compound & space group & system & functional & remark & result \\
\hline
monoclinic HfO2(001) slab confined between the (001) faces of two TaC electrodes & - & Hf atom (bonded to 5 O at 1.91 to 2.18 Å; 3.0 Å into the monoclinic HfO2(001) from the electrode's outer plane) in a stack & PBEsol ΔSCF on r²SCAN geometries & atoms' shifts narrowly missed their lab check; one small model of the interface; a final state screened by an electron from the metal, up to 1 eV under the poorly screened one; the oxide's binding energies are probably too high & Hf 4f BE shift vs. HfF4(g) (solid from EF, gas from E_vac) -8.42 eV \\
vapor-phase ligand metathesis of InF3 with Zn(C2H5)2 giving In(C2H5)F2 and Zn(C2H5)F & - & - & CCSD(T)//ωB97X-D3(BJ) & not checked against measurements & heat of reaction ΔH at 298 K -79.0 kJ mol⁻¹ \\
atomic F adsorbed on bare Ti(0001) & - & coverage 0.84 per nm² & r²SCAN+rVV10 & the slab's magnetism is unchecked; the slab's magnetism is probably much exaggerated; some Bader basins are ill defined & Bader charge on the adsorbate (net, positive for electron loss) -0.82 e \\
atomic H adsorbed on 4H-SiC(0001), with one H on each top Si atom & - & 1.02/nm² coverage & r²SCAN+rVV10 & at best metastable, as a reacted form is lower in r2SCAN+rVV10; a bond of the surface opens & E_def(surface) 3.02 eV; interaction energy (E_int) of the distorted fragments, adsorbate and surface -3.15 eV; nonlocal correlation contribution to the adsorption energy (dispersion) -0.01 eV; ΔZPVE upon adsorption 0.30 eV; highest adsorbate harmonic frequency 2827 1/cm \\
Ge(100)-(2×1), with one SH and one H on each dimer, and every SH on the same side of the row & - & recoil ejection of Ge(SH) from the surface, Ge(SH) group with 3 Ge–Ge bonds to the solid and its Ge at 2.38 Å below the outermost atom, launched as a whole with 6.926 eV along the outward normal, 1.28 nm² surface cell, T = 0 K, single trajectory & r²SCAN molecular dynamics & - & maximum restoring force on Ge(SH) 3.49 eV/Å; height gain of the Ge(SH) at peak restoring force 0.970 Å; Ge(SH) exit angle relative to the normal as it clears the surface 35 degrees; in-plane COM kinetic energy of the outgoing Ge(SH) as it escapes the surface 0.24 eV; rotation-vibration kinetic energy of the Ge(SH) fragment as it breaks free of the surface 0.26 eV; kinetic energy in the slab upon escape of the Ge(SH) species 0.62 eV \\
an isolated pair of neutral H and Ge atoms & - & lowest electronic state found, relative to the separate atoms & scalar-relativistic r²SCAN & not checked against measurements & interaction energy at a separation of 0.05 Å 6268.4 eV; interaction energy at a separation of 0.07 Å 3936.2 eV; interaction energy at a separation of 0.1 Å 2314.4 eV; interaction energy at a separation of 0.125 Å 1621.0 eV; interaction energy at a separation of 0.15 Å 1187.0 eV; interaction energy at a separation of 0.2 Å 685.2 eV \\
gas-phase dissociative electron attachment e⁻ + Hf(NMe2)2(OH)2 → Hf(NMe2)(OH)2⁻ + NMe2 & - & - & PBE0-D3(BJ)//ωB97X-D3(BJ) & not checked against measurements & 0 K thermochemical threshold energy 3.48 eV \\
an isolated pair of neutral Se and Ta atoms & - & lowest electronic state found, relative to the separate atoms & scalar-relativistic MP2 & not checked against measurements; lacks spin-orbit coupling, which matters here & interaction energy at a separation of 1 Å 190.3 eV; interaction energy at a separation of 1.1 Å 120.8 eV; interaction energy at a separation of 1.2 Å 77.44 eV; interaction energy at a separation of 1.3 Å 48.97 eV; interaction energy at a separation of 1.4 Å 30.20 eV; interaction energy at a separation of 1.5 Å 17.18 eV \\
aluminum nitride & F-43m, cubic & γ-line for a rigid shift of 1/2[1-10] on the (111) plane, on the shuffle plane & r²SCAN & not checked against measurements & unstable stacking energy, atoms relaxed only perpendicular to the fault plane 2695 mJ/m²; normalized displacement at the GSFE curve maximum, with atoms relaxed only normal to the fault plane 0.5; ideal shear strength (atoms relaxed only normal to the slip plane) 28.11 GPa \\
copper & Fm-3m, cubic & under uniaxial tension along [100], all other stress components relaxed & RPBE & the same calculation in r2SCAN missed its lab check; in r2SCAN an instability sets in before the peak & ideal strength in tension (first peak of the true stress vs. strain curve) 21.6 GPa \\
amorphous In-Ga-Zn-O (In:Ga:Zn = 2:1:1) & - & Zn atom (bonded to 4 O; 3.69 Å from the defect) at an O vacancy holding one H (charge +1; as H on metal; the missing O was bonded to 2 In and 1 Ga; nearest metals In at 2.1 Å, In at 2.1 Å, Ga at 2.8 Å, Zn at 3.7 Å and Ga at 3.9 Å) & r²SCAN & such values missed their lab check; a learned potential made the glass; includes a lasting rearrangement of the glass & ⁶⁷Zn NQCC (C_Q) 22.4 MHz; ηQ 0.37 \\
low quartz (silica) & - & F–Mg defect pair (F_{O}–Mg_{Si}), defect charge -1, C1 point symmetry & RPBE at r²SCAN's lattice & - & F–Si bond length at the defect 1.627 Å \\
non-polar orthorhombic (Pbcn) Hf0.5Zr0.5O2 with W on 12.5% of the cation sites and charge-compensating vacancies on 6.25% of the cation sites & - & σ = 0, single SQS configuration, Zr14Hf12W4O64 & r²SCAN & not checked against measurements & shortest pseudocubic lattice parameter 4.975 Å; intermediate-length cell edge in the pseudocubic setting 5.141 Å; longest edge of the pseudocubic cell 5.492 Å \\
Pca2₁ HfO2 & - & lattice-matched to the polar phase's (111) plane under -3% biaxial strain, in its own preferred orientation by energy & LDA & not checked against measurements & shortest pseudocubic lattice parameter 4.931 Å; intermediate-length cell edge in the pseudocubic setting 4.945 Å; longest edge of the pseudocubic cell 5.114 Å \\
(110) surface of molybdenum with a 2×1 superstructure of oxygen in threefold hollows at half-monolayer coverage & - & F atom (bonded to 3 Mo of the surface; one of 2 alike) of reacted MoF6 (split into F4Mo (on Mo and O) and 2 × F (on Mo)), adsorption density 0.89 nm⁻² & r²SCAN ΔSCF on r²SCAN+rVV10 geometries & its lab check passed, but had no case like this; other products may be lower & binding energy Eb of the fluorine 1s level with respect to the Fermi energy after calibration to one experimental line 684.57 eV \\
amorphous InGaZnO4 & - & O atom (bonded to 1 In, 1 Ga and 2 Zn; 3.00 Å from the defect) at an O vacancy holding one H (charge +1; as H on metal; the missing O was bonded to 1 In, 1 Ga and 1 Zn; nearest metals Ga at 2.0 Å, In at 2.3 Å, Zn at 2.5 Å, Ga at 2.8 Å and Ga at 3.2 Å) & HSE06 on r²SCAN geometries & such values missed their lab check; a learned potential made the glass & ¹⁷O NMR quadrupolar coupling parameter C_Q -3.19 MHz \\
Hf-site Si near the a-HfO2/a-InGaZnO4 interface & - & d = 2.5 Å from interface 2 into a-HfO2, local coordination 6 × O & TASK & one site in one model; a metastable level in HSE06; the glass itself may hold the carrier; includes a wider rearrangement of the stack; the same calculation in HSE06 missed its lab check & ε(+2/+1) − E_VBM, a-InGaZnO4 0.83 eV \\
nickel disilicide & Fm-3m, cubic & unsupported 0.62-nm-thick nanosheet with (111) faces, made, 6 atomic layers, Si termination top and bottom, bulk-truncated d12(Si–Ni) = 0.78 Å, ordered Cl adatoms (8 nm⁻²) on the top face only, 300 K, I ∥ [10-1] & r²SCAN & not checked against measurements & ballistic Landauer conductance per unit width at μ − EF = -0.2 eV 7.12 G₀/nm; ballistic Landauer conductance per unit width at μ − EF = -0.1 eV 7.13 G₀/nm; ballistic Landauer conductance per unit width at μ − EF = +0.1 eV 3.71 G₀/nm; ballistic Landauer conductance per unit width at μ − EF = +0.2 eV 3.34 G₀/nm \\
model 2 of the amorphous SiO2/amorphous InGaZnO4 heterostructure & - & In atom (bonded to 5 O at 2.06 to 2.25 Å; 2.7 Å from the defect's centre; 0.3 Å into the amorphous InGaZnO4 from the interface) at an O vacancy with added H (charge +3; 0.4 Å into the amorphous InGaZnO4 from the interface) in a stack & HSE06 ΔSCF & atoms' shifts narrowly missed their lab check; one small model of the interface; includes a wider rearrangement of the stack; atoms move off their sites; the passivant doesn't stay bonded at the defect & defect-induced shift in the In 3d binding energy of the same atom 1.43 eV \\
a-TiO2 (4.1 OH/nm²) & - & reaction O-H* + Ru(chd)(CO)3 → O-Ru(CO)3(chd·H)* (Ru(chd)(CO)3 = tricarbonyl(1,3-cyclohexadiene)ruthenium), supercell area 1.46 nm², p_gas = 10 Pa & transition-state theory on r²SCAN+rVV10 & this method missed its lab check on sticking probabilities; one patch of a glass that a learned potential made & Arrhenius Ea of the reaction from the adsorbed state at 250 °C 0.82 eV; log10 A (s⁻¹), reaction from the adsorbed state, 250 °C 11.9; log10 of the forward rate constant from the adsorbed state (s⁻¹) at 250 °C 4.0; log10 of the backward rate constant (s⁻¹) at 250 °C 5.1; base-10 logarithm of the per-site forward rate in s⁻¹ at 250 °C, assuming no reverse reaction -2.1 \\
gas-phase dissociative electron attachment e⁻ + AsH(OMe) → AsH⁻ + OCH3 & - & - & PBE0-D3(BJ)//ωB97X-D3(BJ) & not checked against measurements & 0 K thermochemical threshold energy 1.64 eV \\
gaseous MgCl(NHtBu)⁻ & - & doublet, anion of: (tert-butylamido)chloromagnesium & ωB97X-D3(BJ) & - & ZPE 3.760 eV \\
the bcc Mo(110) / 6 atomic planes of Ta-terminated anti-CdI2-type Ta2N(0001) / bcc Mo(110) junction & - & listed from the bottom up, matched at 9:8:9 surface cells, strained by up to 2.5%, close-packed rows parallel & r²SCAN & an idealized interface & interlayer distance from the Ta2N to the overlying Mo 2.34 Å; nearest-neighbour N–Mo spacing (minimum) between the Ta2N and the overlying Mo 3.72 Å; nearest-neighbour Ta–Mo spacing (minimum) between the Ta2N and the overlying Mo 2.73 Å \\
Si(100)-(2×1) with the dangling bond of each dimer atom saturated by H & - & band of the umbrella of CH3 bonded to O (mixed with the antisymmetric deformation of CH3 bonded to O; 3 modes per cell) at the reacting site after the step Si-H* + Si(nPr)(OMe)3 → Si-Si(nPr)(OMe)2* + MeOH, slab model with a cell area of 1.2 nm² & r²SCAN+rVV10 & not checked against measurements; this method's intensities are noisy on Si and Ge, and weak ones by twofold or more; the product may have lower forms & infrared band strength per cell for out-of-plane polarisation 1.0 km/mol \\